Computed values

When a neutral Al vacancy (site 2 of 3) in Y2IrPt3Al4 in P-4m2 (40-atom cell) is calculated with LDA, the density of states within about 0.4 eV of the Fermi energy is 0.542 states/eV per atom.
We ran LDA on substitutional Mg on the Mn site in AlB2-type manganese diboride in P6/mmm (1 in 8) (remark: doubtful: it includes the strain energy of another functional's geometry) and found that its substitution energy is 1.8 eV.
When a neutral Y-on-Cu antisite (9-fold site) in YCu$_{2}$Zn in Pnma (32-atom cell) is calculated with r2SCAN+D3(BJ), the density of states within about 0.4 eV of the Fermi energy is 0.492 states/eV per atom.
We ran SevenNet-l3i5 (machine-learned potential) on Nb$_{2}$MoAl$_{12}$ in Cm and found that its formation energy is -0.3 eV atom⁻¹.
When an isolated sheet of titanium(IV) selenide is calculated with r2SCAN, the lattice parameter along the a axis is 3.555 angstrom and the thickness d from the bottommost to the topmost atom is 3.046 angstrom.
When a (10-10) film of SmCd2 (about 9 Å thick, with Li for the outermost Cd) is calculated with r2SCAN, the net spin moment is 2.3 μB/atom.
We ran TASK on the (010) face of Al$_{2}$Ge$_{2}$O$_{7}$ in P2$_{1}$/c (14.4 Å film) and found that its theoretical bandgap is 5.1 eV.
When Sb substituting for Te (next to 2 Ti and 1 Zr) in ZrTiSe3Te in Pm (1 in 4) is calculated with r2SCAN+D3(BJ), the density of states within about 0.4 eV of the Fermi energy is 0.308 states/eV per atom.
When the (10-10) surface of PbAl2ZrO6 in P-3m1 (9.0 Å film) is calculated with HSEsol, the E$_{vac}$ − E$_{CBM}$ is 2.3 eV.
When the (11-20) surface of Hg3Zn2Te5 in R3m (6.7 Å film) is calculated with HISS, the theoretical bandgap is 2.0 eV.
We ran HSE06 on substitutional Al on the Mg site (next to 3 Ir and 5 Rh) in Mg$_{4}$IrRh$_{3}$ in R$\bar{3}$m (1 in 16) and found that its density of states within about 0.4 eV of the Fermi energy is 0.355 states/eV per atom.
When Ta5Mo2 in I4/mmm is calculated with r2SCAN, the V/N is 17 Å³ per atom.
When chalcopyrite beryllium silicon nitride in I$\bar{4}$2d is calculated with RS-DDH, the theoretical bandgap is 5.4 eV.
When Ag substituting for Pb (site 1 of 3) in MgPb3Sn2S6 in P3m1 (1 in 9) is calculated with HSE06, the theoretical max. energy gap near E$_{F}$ is 0.517 eV and the theoretical electronic gap between occupied and empty levels is 0.000 eV.
When the (110) face of BaPdP in I4$_{1}$md (12.4 Å film) is calculated with SCAN+rVV10, the theoretical bandgap is 0.0 eV.
We ran PBEsol+D3(BJ) on a neutral Te vacancy (site 1 of 5) in CdHg5SeTe5 in P1 (24-atom cell, from the pure elements) (remark: doubtful: it includes the strain energy of another functional's geometry) and found that its E$_{form}$ is 1.8 eV.